Simulation summary

Task: estimate the DFT (r2SCAN) result for a freestanding 1.39-nm-thick (111)-oriented thin film of titanium monoaluminide (P4/mmm, tetragonal) (indices of the four-atom cell, 6 atomic layers) (remark: a lower magnetic state may have been missed; magnetic here, unlike the bulk, perhaps spuriously).
Answer: highest atom-resolved magnetic moment 1.12 μB, lowest signed atom-resolved magnetic moment (positive along the largest moment) -0.22 μB and sum of local magnetic moments per 12-atom cell 2.36 μB

Q: What does PBEsol on HSE06 geometries give for Li on Mg's site next to Na on Mg's site in MgO (Fm-3m) (charge -1, spin 1/2, about Cs symmetry, nucleus: O with 4 Mg at 2.03 to 2.16 Å and 1 Na at 2.26 Å, with the most spin) (remark: HSE06, which gave the structure, may spread the hole too far)?
A: The isotropic ¹⁷O HFCC is -14.0 MHz, the axial component of the ¹⁷O hyperfine tensor, (A∥ − A$_{iso}$)/2 is -60.1 MHz, the quadrupolar coupling constant χ of oxygen-17 is -7.33 MHz and the Voronoi spin population of the atom is 0.405 electrons.

Q: What does harmonic transition-state theory on RPBE//rev-vdW-DF2 give for the reaction Cu(P(CH3)3)(Cp)* + H* → Cu(P(CH3)3)* + CpH* on Al/Cu-terminated θ-CuAl2(101) (remark: a bond is so stretched that an adsorbate may be little more than its pieces; only an estimate, as no saddle converged)?
A: The log10 of the forward rate constant in s⁻¹ at 200 °C, per site at unit coverages is 5.7, the log10 of the forward rate constant in s⁻¹ at 300 °C, per site at unit coverages is 6.9 and the log10 of the forward rate constant in s⁻¹ at 400 °C, per site at unit coverages is 7.8.

Q: What does hybrid DFT (HSE06) give for the vacancy–lutetium complex (V$_\text{O}$–Lu$_\text{Hf}$) in monoclinic hafnium(IV) oxide (on the O site with 3 Hf neighbours at a mean 2.08 Å, net spin 1 μB at charge 0 and 0 μB at charge -1) (remark: such values missed their lab check)?
A: The structural relaxation energy of the q = 0 state from the atomic positions of the q = -1 state is 0.98 eV, the electron–phonon coupling strength (Huang–Rhys factor) in charge state 0, from the geometry of charge state -1 is 31, the effective phonon energy ħΩ in charge state 0, along the 0/-1 configuration coordinate is 25 meV, the structural relaxation energy of the q = -1 state from the atomic positions of the q = 0 state is 0.93 eV, the electron–phonon coupling strength (Huang–Rhys factor) in charge state -1, from the geometry of charge state 0 is 29 and the effective phonon energy ħΩ in charge state -1, along the 0/-1 configuration coordinate is 25 meV.